{"formula": "densified amorphous SiO2", "case": "reaction Si-O + H2 → Si-H + H-O of one molecule with one Si-O bond, at one 1.65 Å bond picked for a low transition state, with the attacked Si bonded to 4 O, and the leaving O to 2 Si at an angle of 123° to the bond", "xc": "transition-state theory on r2SCAN+rVV10", "remark": "not checked against measurements; the glass is a bond-switching model; no tunnelling or back reaction", "log10 of the prefactor in s⁻¹ (including the zero-point term, 25 °C)": 11.4, "log10 of the rate constant in s⁻¹ (once the molecule is beside the bond, 400 °C)": -1.4, "log10 of the rate per bond in s⁻¹ (in equilibrium with the gas at 1 bar, 400 °C)": -6.5, "log10 of the prefactor in s⁻¹ (including the zero-point term, 400 °C)": 11.2, "log10 of the rate constant in s⁻¹ (once the molecule is beside the bond, 900 °C)": 3.8, "log10 of the rate per bond in s⁻¹ (in equilibrium with the gas at 1 bar, 900 °C)": -0.8}
{"formula": "non-crystalline SiOₓ of composition x = 1.5 (Si₄₄O₆₆ cell)", "case": "reaction Si-O + H2 → Si-H + H-O of one molecule with one Si-O bond, at one 1.65 Å bond picked for a low product, with the attacked Si bonded to 2 O and 2 Si, and the leaving O to 2 Si at an angle of 153° to the bond", "xc": "transition-state theory on r2SCAN+rVV10", "remark": "not checked against measurements; the glass is a bond-switching model; no tunnelling or back reaction", "log10 of the prefactor in s⁻¹ (including the zero-point term, 25 °C)": 12.3, "log10 of the rate constant in s⁻¹ (once the molecule is beside the bond, 400 °C)": -3.0, "log10 of the rate per bond in s⁻¹ (in equilibrium with the gas at 1 bar, 400 °C)": -9.0, "log10 of the prefactor in s⁻¹ (including the zero-point term, 400 °C)": 11.9, "log10 of the rate constant in s⁻¹ (once the molecule is beside the bond, 900 °C)": 3.2, "log10 of the rate per bond in s⁻¹ (in equilibrium with the gas at 1 bar, 900 °C)": -2.3}
{"formula": "FSG (SiOF) with 7 at.% F (modeled as Si₃₆F₈O₆₈)", "case": "reaction Si-F + H2S → Si-SH + HF of one molecule with one Si-F bond, for one representative 1.58 Å bond, attacked Si with Si–F 1.58 Å and Si–O 1.60, 1.60 and 1.62 Å, leaving F bonded to 1 Si", "xc": "transition-state theory on r2SCAN+rVV10", "remark": "not checked against measurements; the glass is a bond-switching model; no tunnelling or back reaction", "log10 of the prefactor in s⁻¹ (including the zero-point term, 900 °C)": 11.5}
{"formula": "non-crystalline SiOₓ of composition x = 1.75 (Si₄₀O₇₀ cell)", "case": "reaction Si-Si + HCl → Si-Cl + H-Si of one molecule with one Si-Si bond, scission of a representative 2.38 Å Si–Si bond, attacked end attached to 3 O and 1 Si, leaving end to 3 O and 1 Si at 107°, 108° and 118° relative to the scissile bond", "xc": "transition-state theory on r2SCAN+rVV10", "remark": "not checked against measurements; the glass is a bond-switching model; other bonds change too; no tunnelling or back reaction", "log10 of the prefactor in s⁻¹ (including the zero-point term, 900 °C)": 12.3}
{"formula": "hydrogen-free a-SiOC containing 9 at.% carbon (Si₄₂C₁₀O₆₄ cell)", "case": "reaction Si-O + H2S → Si-SH + H-O of one molecule with one Si-O bond, one representative site, d(Si–O) = 1.63 Å, ∠Si–O–Si = 134°, attacked Si bound to 4 O, leaving O to 2 Si", "xc": "transition-state theory on r2SCAN+rVV10", "remark": "not checked against measurements; the glass is a bond-switching model; no tunnelling or back reaction", "log10 of the prefactor in s⁻¹ (including the zero-point term, 25 °C)": 11.2, "log10 of the rate constant in s⁻¹ (once the molecule is beside the bond, 400 °C)": -11.2, "log10 of the rate per bond in s⁻¹ (in equilibrium with the gas at 1 bar, 400 °C)": -13.9, "log10 of the prefactor in s⁻¹ (including the zero-point term, 400 °C)": 10.7, "log10 of the rate constant in s⁻¹ (once the molecule is beside the bond, 900 °C)": -2.0, "log10 of the rate per bond in s⁻¹ (in equilibrium with the gas at 1 bar, 900 °C)": -5.8}
{"formula": "SrTiO₃ in non-crystalline form", "case": "reaction Sr-O + H2 → Sr-H + H-O of one molecule with one Sr-O bond, d(Sr–O) = 2.47 Å, bond selected for a low-lying product, attacked Sr 8-fold coordinated by O, leaving O bonded to 1 Ti and 2 Sr, angles 102°, 117° to the bond", "xc": "transition-state theory on r2SCAN+rVV10", "remark": "not checked against measurements; a learned potential made the glass; other bonds change too; reducing the cations instead may be far more favourable; the attacked bond doesn't fully break; a higher saddle may lie on the way; no tunnelling or back reaction", "log10 of the prefactor in s⁻¹ (including the zero-point term, 25 °C)": 14.0, "log10 of the prefactor in s⁻¹ (including the zero-point term, 400 °C)": 13.2, "log10 of the prefactor in s⁻¹ (including the zero-point term, 900 °C)": 12.9}
{"formula": "MgSiO₃ in non-crystalline form", "case": "reaction Si-O + H2 → Si-H + H-O of one molecule with one Si-O bond, for a representative 1.68 Å bond between the Si under attack (bound to 4 O) and the leaving-group O (bound to 2 Si and 1 Mg, at 90° and 154° to the bond)", "xc": "transition-state theory on r2SCAN+rVV10", "remark": "not checked against measurements; a learned potential made the glass; no tunnelling or back reaction", "log10 of the prefactor in s⁻¹ (including the zero-point term, 25 °C)": 11.3, "log10 of the prefactor in s⁻¹ (including the zero-point term, 400 °C)": 11.6, "log10 of the prefactor in s⁻¹ (including the zero-point term, 900 °C)": 11.5}
{"formula": "a-SiC:H with 42 at.% H (modeled as Si₄₀C₄₄H₆₀)", "case": "reaction Si-Si + CH3OH → Si-OCH3 + H-Si of one molecule with one Si-Si bond, scission of a representative 2.47 Å Si–Si bond, attacked end attached to 3 C and 1 Si, leaving end to 3 C and 1 Si at 94°, 119° and 126° relative to the scissile bond", "xc": "transition-state theory on r2SCAN+rVV10", "remark": "not checked against measurements; the glass is a bond-switching model; no tunnelling or back reaction", "log10 of the prefactor in s⁻¹ (including the zero-point term, 25 °C)": 15.2, "log10 of the rate constant in s⁻¹ (once the molecule is beside the bond, 400 °C)": 7.1, "log10 of the rate per bond in s⁻¹ (in equilibrium with the gas at 1 bar, 400 °C)": -18.3, "log10 of the prefactor in s⁻¹ (including the zero-point term, 400 °C)": 13.9, "log10 of the rate constant in s⁻¹ (once the molecule is beside the bond, 900 °C)": 9.6, "log10 of the rate per bond in s⁻¹ (in equilibrium with the gas at 1 bar, 900 °C)": -9.0}
{"formula": "a-SiOCN (11 at.% H, Si₄₀O₄₀N₁₈C₁₀H₁₄ supercell)", "case": "reaction Si-N + CH3OH → Si-OCH3 + H-N of one molecule with one Si-N bond, for one 1.75 Å bond chosen to give a low-energy product, with 2 O plus 2 N around the Si under attack and 3 Si around the leaving N, at 125° and 126° to the bond", "xc": "transition-state theory on r2SCAN+rVV10", "remark": "not checked against measurements; the glass is a bond-switching model; no tunnelling or back reaction", "log10 of the prefactor in s⁻¹ (including the zero-point term, 25 °C)": 13.5, "log10 of the rate constant in s⁻¹ (once the molecule is beside the bond, 400 °C)": 0.4, "log10 of the rate per bond in s⁻¹ (in equilibrium with the gas at 1 bar, 400 °C)": -1.6, "log10 of the prefactor in s⁻¹ (including the zero-point term, 400 °C)": 12.4, "log10 of the rate constant in s⁻¹ (once the molecule is beside the bond, 900 °C)": 5.2, "log10 of the rate per bond in s⁻¹ (in equilibrium with the gas at 1 bar, 900 °C)": 1.1}
{"formula": "porous organosilicate glass (SiCOH) with two methyl groups to three Si (modelled as Si27C18O45H54)", "case": "reaction Si-CH3 + H2S → Si-SH + CH4 of one molecule with one Si-CH3 bond, at one 1.84 Å bond picked for a low transition state, with the attacked Si bonded to 3 O and 1 C, and the leaving C to 3 H and 1 Si at angles of 111°, 111° and 112° to the bond", "xc": "transition-state theory on r2SCAN+rVV10", "remark": "not checked against measurements; the glass is a bond-switching model; no tunnelling or back reaction", "log10 of the prefactor in s⁻¹ (including the zero-point term, 900 °C)": 11.1}
{"formula": "GeO₂ in non-crystalline form", "case": "reaction Ge-O + HBr → Ge-Br + H-O of one molecule with one Ge-O bond, one representative site, d(Ge–O) = 1.76 Å, ∠Ge–O–Ge = 116°, attacked Ge bound to 4 O, leaving O to 2 Ge", "xc": "transition-state theory on r2SCAN+rVV10", "remark": "not checked against measurements; a learned potential made the glass; the highest of 2 saddles; rough, as the saddle's unstable mode wasn't resolved; the attacked bond doesn't fully break; no tunnelling or back reaction", "log10 of the prefactor in s⁻¹ (including the zero-point term, 25 °C)": 10.8, "log10 of the rate constant in s⁻¹ (once the molecule is beside the bond, 400 °C)": 7.2, "log10 of the rate per bond in s⁻¹ (in equilibrium with the gas at 1 bar, 400 °C)": 0.1, "log10 of the prefactor in s⁻¹ (including the zero-point term, 400 °C)": 11.4, "log10 of the rate constant in s⁻¹ (once the molecule is beside the bond, 900 °C)": 9.2, "log10 of the rate per bond in s⁻¹ (in equilibrium with the gas at 1 bar, 900 °C)": 2.2}
{"formula": "Y₂Si₂O₇ in non-crystalline form", "case": "reaction Y-O + NH3 → Y-NH2 + H-O of one molecule with one Y-O bond, for one 2.39 Å bond chosen for a low-energy transition state, attacked Y bonded to 8 O, leaving O bonded to 1 Si and 2 Y at 92° and 112° to that bond", "xc": "transition-state theory on r2SCAN+rVV10", "remark": "not checked against measurements; a learned potential made the glass; other bonds change too; no tunnelling or back reaction", "log10 of the prefactor in s⁻¹ (including the zero-point term, 25 °C)": 14.9, "log10 of the prefactor in s⁻¹ (including the zero-point term, 400 °C)": 13.7, "log10 of the prefactor in s⁻¹ (including the zero-point term, 900 °C)": 13.3}
{"formula": "GeS₂ in non-crystalline form", "case": "reaction S-S + CH3OH → S-OCH3 + H-S of one molecule with one S-S bond, chosen typical bond 2.05 Å, attacked S 1×S + 1×Ge, leaving S 1×S + 1×Ge at 101° to the bond", "xc": "transition-state theory on r2SCAN+rVV10", "remark": "not checked against measurements; a learned potential made the glass; the highest of 2 saddles; no tunnelling or back reaction", "log10 of the prefactor in s⁻¹ (including the zero-point term, 25 °C)": 15.0, "log10 of the rate constant in s⁻¹ (once the molecule is beside the bond, 400 °C)": -6.6, "log10 of the rate per bond in s⁻¹ (in equilibrium with the gas at 1 bar, 400 °C)": -13.4, "log10 of the prefactor in s⁻¹ (including the zero-point term, 400 °C)": 13.7, "log10 of the rate constant in s⁻¹ (once the molecule is beside the bond, 900 °C)": 1.6, "log10 of the rate per bond in s⁻¹ (in equilibrium with the gas at 1 bar, 900 °C)": -5.6}
{"formula": "amorphous Zn2SiO4", "case": "reaction Zn-O + H2 → Zn-H + H-O of one molecule with one Zn-O bond, at one 2.07 Å bond picked as typical, with the attacked Zn bonded to 5 O, and the leaving O to 1 Si and 3 Zn at angles of 96°, 117° and 121° to the bond", "xc": "transition-state theory on r2SCAN+rVV10", "remark": "not checked against measurements; a learned potential made the glass; reducing the cations instead may be far more favourable; a higher saddle may lie on the way; no tunnelling or back reaction", "log10 of the prefactor in s⁻¹ (including the zero-point term, 25 °C)": 12.4, "log10 of the prefactor in s⁻¹ (including the zero-point term, 400 °C)": 12.6, "log10 of the prefactor in s⁻¹ (including the zero-point term, 900 °C)": 12.6}
{"formula": "ZnSnO₃ in non-crystalline form", "case": "reaction Sn-O + H2 → Sn-H + H-O of one molecule with one Sn-O bond, for one 1.96 Å bond chosen for a low-energy transition state, attacked Sn bonded to 5 O, leaving O bonded to 2 Zn and 1 Sn at 104° and 124° to that bond", "xc": "transition-state theory on r2SCAN+rVV10", "remark": "not checked against measurements; a learned potential made the glass; reducing the cations instead may be far more favourable; the attacked bond doesn't fully break; a higher saddle may lie on the way; no tunnelling or back reaction", "log10 of the prefactor in s⁻¹ (including the zero-point term, 25 °C)": 14.5, "log10 of the prefactor in s⁻¹ (including the zero-point term, 400 °C)": 13.6, "log10 of the prefactor in s⁻¹ (including the zero-point term, 900 °C)": 13.3}
{"formula": "amorphous silicon nitride with excess silicon and 13 at.% incorporated H (SiN:H, simulated as Si₅₂N₅₆H₁₆)", "case": "reaction Si-N + HBr → Si-Br + H-N of one molecule with one Si-N bond, N bound to 3 Si is displaced from Si with 1 H and 3 N ligands, at a single representative 1.75 Å bond forming Si–N–Si angles of 108° and 133°", "xc": "transition-state theory on r2SCAN+rVV10", "remark": "not checked against measurements; the glass is a bond-switching model; the highest of 2 saddles; no tunnelling or back reaction", "log10 of the prefactor in s⁻¹ (including the zero-point term, 900 °C)": 13.4}
{"formula": "methyl-terminated OSG (SiCOH) with Me/Si ≈ 0.33 (Si₃₀C₁₀O₅₅H₃₀ cell)", "case": "reaction Si-O + H2S → Si-SH + H-O of one molecule with one Si-O bond, local geometry of one site selected for a low transition state: Si–O 1.62 Å, Si–O–Si 122°, 4 O nearest neighbours at the attacked Si, 2 Si at the leaving O", "xc": "transition-state theory on r2SCAN+rVV10", "remark": "not checked against measurements; the glass is a bond-switching model; no tunnelling or back reaction", "log10 of the prefactor in s⁻¹ (including the zero-point term, 25 °C)": 12.2, "log10 of the rate constant in s⁻¹ (once the molecule is beside the bond, 400 °C)": -0.4, "log10 of the rate per bond in s⁻¹ (in equilibrium with the gas at 1 bar, 400 °C)": -3.5, "log10 of the prefactor in s⁻¹ (including the zero-point term, 400 °C)": 11.5, "log10 of the rate constant in s⁻¹ (once the molecule is beside the bond, 900 °C)": 4.5, "log10 of the rate per bond in s⁻¹ (in equilibrium with the gas at 1 bar, 900 °C)": 0.5}
{"formula": "borophosphosilicate glass with three B and two P to 14 Si (modelled as Si28B6P4O75)", "case": "reaction B-O + CH3OH → B-OCH3 + H-O of one molecule with one B-O bond, at one 1.35 Å bond picked as typical, with the attacked B bonded to 3 O, and the leaving O to 1 B and 1 Si at an angle of 149° to the bond", "xc": "transition-state theory on r2SCAN+rVV10", "remark": "not checked against measurements; the glass is a bond-switching model; the attacked bond doesn't fully break; no tunnelling or back reaction", "log10 of the prefactor in s⁻¹ (including the zero-point term, 25 °C)": 15.1, "log10 of the rate constant in s⁻¹ (once the molecule is beside the bond, 400 °C)": 4.6, "log10 of the prefactor in s⁻¹ (including the zero-point term, 400 °C)": 14.0, "log10 of the rate constant in s⁻¹ (once the molecule is beside the bond, 900 °C)": 8.3, "log10 of the prefactor in s⁻¹ (including the zero-point term, 900 °C)": 13.7}
{"formula": "non-crystalline SiCN hydrogenated to 21 at.% H (cell formula Si₄₆N₃₂C₂₆H₂₈)", "case": "reaction Si-C + H2 → Si-H + H-C of one molecule with one Si-C bond, one representative site: d(Si–C) = 1.96 Å, attacked Si neighbors 3 N + 1 C, leaving C neighbors 4 Si, ∠Si–C–Si = 111°, 122°, 127° from this bond", "xc": "transition-state theory on r2SCAN+rVV10", "remark": "not checked against measurements; the glass is a bond-switching model; other bonds change too; no tunnelling or back reaction", "log10 of the prefactor in s⁻¹ (including the zero-point term, 25 °C)": 11.9, "log10 of the prefactor in s⁻¹ (including the zero-point term, 400 °C)": 11.7, "log10 of the prefactor in s⁻¹ (including the zero-point term, 900 °C)": 11.5}
{"formula": "ZrSiO₄ in non-crystalline form", "case": "reaction Si-O + H2 → Si-H + H-O of one molecule with one Si-O bond, single reaction site chosen for low E_product, 1.67 Å bond, first shell of attacked Si: 4 O, of leaving O: 1 Si and 2 Zr, θ at O = 98° and 105° relative to the bond", "xc": "transition-state theory on r2SCAN+rVV10", "remark": "not checked against measurements; a learned potential made the glass; no tunnelling or back reaction", "log10 of the prefactor in s⁻¹ (including the zero-point term, 25 °C)": 11.5, "log10 of the prefactor in s⁻¹ (including the zero-point term, 400 °C)": 11.6, "log10 of the prefactor in s⁻¹ (including the zero-point term, 900 °C)": 11.5}